According to optB88-vdW//r2SCAN+rVV10, the reaction Ir(MeCp)(chd) → C12H14Ir* + H* (by C-H scission; Ir(MeCp)(chd) = (1,3-cyclohexadiene)(methylcyclopentadienyl)iridium) on bare (0001) face of ruthenium (1.01 nm² cell) (remark: not checked against measurements) has a reaction energy from the separated reactants to the adsorbed products, with the surface annealed of -3.23 eV. At the rev-vdW-DF2//r2SCAN+rVV10 level, the reaction O-[C3H9Si]* + HfCl4 → O-HfCl3* + [C3H9Si]Cl at a full inhibitor layer of (dimethylamino)trimethylsilane (bound by SiMe3(NMe2) + H* → SiC3H9* + C2H7N; 2.8 per nm²), less one molecule per cell, on wurtzite CoO(0001) with 5.7 bridging OH per nm² (a model of cobalt's native oxide) (1.40 nm² cell) (remark: not checked against measurements; this method nearly closes the oxide's gap) shows a reaction energy to the adsorbed products, relative to the separated reactants of -1.93 eV and a reaction energy from the separated reactants to the separated products of -1.49 eV. At the rev-vdW-DF2//r2SCAN+rVV10 level, the reaction [C4H9S]* + HfCl4 → Cl* + [C4H9S]HfCl3* at a full inhibitor layer of butanethiol (bound by BuSH + OH* → C4H9S* + H2O; 5.5 per nm²) on ZnO(0001) (wurtzite, hydroxylated, bridging OH 5.6/nm²) (1.44 nm² cell) (remark: not checked against measurements; in the adsorbed product the ligand only bridges to the surface; other bonds change too; the polar slab has an unscreened field) shows a reaction energy to the adsorbed products, relative to the separated reactants of 1.01 eV. At the optB88-vdW//r2SCAN+rVV10 level, the reaction MoO2Cl2 → MoO2Cl2* (between the inhibitors) at a full inhibitor layer of 1-octanethiol (bound by OctSH → C8H17S* + ½ H2; 5.9 per nm²), less one molecule per cell, on bare (110) face of molybdenum (1.54 nm² cell) (remark: not checked against measurements; the reference layer relaxed to a lower form) shows a reaction energy to the adsorbed products, relative to the separated reactants of -2.80 eV. At the rev-vdW-DF2//r2SCAN+rVV10 level, the reaction WF6 → WF5* + F* on bare (110) face of tungsten (1.13 nm² cell) (remark: not checked against measurements) shows a reaction energy to the adsorbed products, relative to the separated reactants of -3.03 eV. According to rev-vdW-DF2//r2SCAN+rVV10, the reaction [C4H9S]* + SiH3(NSi2H6) → NSi2H6* + [C4H9S]SiH3 at a full inhibitor layer of butanethiol (bound by BuSH → C4H9S* + ½ H2; 5.6 per nm²), less one molecule per cell, on TiN (100), bare (1.78 nm² cell) (remark: not checked against measurements; its electronic state is in doubt; other bonds change too; the reference layer relaxed to a lower form) has a reaction energy to the adsorbed products, relative to the separated reactants of 0.48 eV. According to r2SCAN+rVV10, the reaction O-[C4H12NSi]* + Mo(NMe2)4 → O-Mo(NMe2)3* + [C4H12NSi]NMe2 (Mo(NMe2)4 = tetrakis(dimethylamido)molybdenum) at a full inhibitor layer of bis(dimethylamino)dimethylsilane (bound by SiMe2(NMe2)2 + H* → SiC4H12N* + C2H7N; 2.1 per nm²) on amorphous SiO2 surface with an OH density of 4.1 nm⁻² (1.45 nm² cell) (remark: not checked against measurements; one patch of a glass that a learned potential made; the slab has a lower form) has a reaction energy from the separated reactants to the separated products of 0.39 eV. At the r2SCAN+rVV10 level, the reaction [C6H5N]H* + HfCl4 → [C6H5N]HfCl3* + HCl at a full inhibitor layer of aniline (bound by aniline + NH2* → C6H6N* + NH3; 3.8 per nm²), less one molecule per cell, on aminated monoclinic HfO2(001), with 3.8 bridging NH2 and 3.8 bridging OH per nm² (1.06 nm² cell) (remark: not checked against measurements; the slab has a lower form) shows a reaction energy from the separated reactants to the separated products of -0.44 eV.